Calculated properties

α-Al2O3 (R-3c), Na on Al's site, charge -2 by DFT (r2SCAN) -> Na displacement from the ideal lattice site 0.14 Å
3C-SiC (F-43m), sodium incorporated on the silicon sublattice (NaSi), charge state 0, 3 unpaired spins by DFT (r2SCAN) -> Na displacement from the ideal lattice site 0.02 Å